First-principles data

SrAg2GaS4, slab model of the (100) surface, ~10 Å thick, indexed on the ordered crystal's axes, outermost S replaced by Se
functional: r²SCAN
DOS within ~0.2 eV of E_F: 0.446 states/eV per atom

orthorhombic UTcC2 (Pnma), (001) surface plane, film 11.0 angstroms in thickness
functional: rVV10+SOC
DOS within ~0.2 eV of E_F: 1.462 states/eV per atom

Ru2BiO6 (P-31m), (11-20) surface, 7.8 Å film
functional: PBEsol
DOS within ~0.2 eV of E_F: 0.881 states/eV per atom

monoclinic Y2Nb2C3 (C2/m), (110) surface plane, film 9.7 angstroms in thickness
functional: HISS+SOC
DOS within ~0.2 eV of E_F: 0.312 states/eV per atom